amorphous Si$_{3}$N$_{4}$ slab bearing 4.3 NH$_{2}$ and 4.3 NH per square nanometer of surface, band of the symmetric N-H stretch of NH2 bonded to Si (3 modes per cell), lateral cell size 1.2 nm² / rev-vdW-DF2 (remark: one small patch, and a learned potential made the glass) / mean length of the stretching bonds 1.023 Å